SiO2 (amorphous, dried, strained exposed Si, 1.4 free OH/nm²), reaction HfCp(NMe2)3 → Hf(C5H5)(NMe2)2* + NMe2* (opening one of the surface's Si-O bonds; HfCp(NMe2)3 = (cyclopentadienyl)tris(dimethylamido)hafnium), 1.45 nm² surface unit cell, gas-phase pressure of 10 Pa
functional: transition-state theory on optB88-vdW//r2SCAN+rVV10
remark: r2SCAN+rVV10 missed its lab check on sticking probabilities; a lower path may exist; an unconfirmed saddle; one patch of a glass that a learned potential made; the adsorbed molecule has a nearly broken bond; the slab has a lower form; with estimated vibrations
Arrhenius activation energy for reaction from the adsorbed state (250 °C): 1.18 eV
log10 of the first-order rate constant for reaction of the adsorbed species, in s⁻¹, at 250 °C: 5.3